DFT results

PrCrO4 [I41/amd] by r2SCAN+U shifted to the HSE06 gap (remark: 4f levels left out) => computed onset above band gap 0.13 eV, onset of direct absorption at 10 per μm 4.25 eV, direct absorption at 589 nm 0.00 per μm, efficiency of an ideal solar cell 0.5 μm thick by direct absorption 7.3 %